First-principles data

revPBE0+SOC run on HgSc4As4Se (R3m, no. 160), +1.5% uniaxial strain along [11-20] finished: calculated smallest direct gap = 2.805 eV
rev-vdW-DF2 run on HfTiSi2S8 (I-4m2, no. 119), -0.75% uniaxial strain along [100] finished: calculated smallest direct gap = 1.119 eV
HSE06 run on ZnTe, +1.5% shear strain between [110] and [001] finished: calculated smallest direct gap = 2.183 eV; vs measured: unstrained ZnTe (F-43m): band gap = 2.28 eV (298 K)
OFR2 run on Rb2PtS2 (Immm, no. 71), on the lattice of K2PtS2 finished: calculated smallest direct gap = 1.996 eV
LDA run on Sc2InGaO6 (P-3m1, no. 164), -1% uniaxial strain along [0001] finished: calculated smallest direct gap = 2.062 eV
HISS run on zinc blende ZnS (F-43m, no. 216), +2.25% shear strain between [110] and [001] finished: calculated smallest direct gap = 3.859 eV, energy relative to the unstrained structure = 1.620 meV atom⁻¹, shear stress = 1.179 GPa; vs measured: unstrained ZnS (cubic, F-43m): band gap = 3.8 eV (single crystal)
PBEsol0 run on ordered Mg0.25Hg0.75S (P3m1, no. 156), +6.75% shear strain between [1-100] and [0001] finished: calculated smallest direct gap = 1.524 eV
r2SCAN+SOC run on CsYSnCl6 (P312, no. 149), -1.5% biaxial strain in the (0001) plane finished: calculated smallest direct gap = 4.138 eV